Simulation summary

Calculations on GeSi8C3 (Pmm2) with r2SCAN yield a lattice parameter along the a axis of 3.440 Å, a lattice parameter b of 10.61 Å and a length of lattice vector c of 4.969 Å.
Calculations on tetragonal FePd<sub>3</sub>Ni<sub>4</sub> (No. 139) with SOGGA yield a N(E) within ~0.4 eV of E<sub>F</sub> of 1.112 states/eV per atom, a spin polarization ratio near the Fermi energy of -50.61 % and a maximum site-projected spin moment of 3.017 Bohr magnetons.
Calculations on the trigonal Ti<sub>3</sub>MoAl<sub>2</sub> (10-10) surface (No. 164) (film thickness 3.9 Å) with MACE-MPA-0 (machine-learned potential) yield a surface energy per unit area of 1.99 J m⁻².
Calculations on monoclinic WTi<sub>2</sub>SiC<sub>4</sub> (No. 6) with r2SCAN yield an average volume per atom of 12.3 Å³/atom.
Calculations on the orthorhombic ScTiNi (001) surface (No. 62) (film thickness 14.7 Å) with HSE06 yield a N(E) within ~0.2 eV of E<sub>F</sub> of 0.529 states/eV per atom.
Calculations on a substitutional Co impurity at the Rh site (CoRh) in orthorhombic YRuRh<sub>2</sub>C (No. 65) (site fraction 1/12) with PET-OMat-S (machine-learned potential) yield a substitution energy of 0.60 eV.
With PBEsol+D3, we obtain for a neutral S monovacancy (VS) in chalcopyrite CuTlS<sub>2</sub> (supercell size: 32 atoms) a calculated energy gap between occupied and unoccupied states of 0.000 eV.
With r2SCAN, we obtain for the tetragonal Mo<sub>5</sub>Ir<sub>4</sub>Rh (110) surface (No. 123) (film thickness 3.9 Å) an avg. NN distance r<sub>NN</sub> of 2.549 Å, a film thickness measured between the outermost atomic centers of 1.755 Å and a minimum distance between any two atoms of 2.514 Å.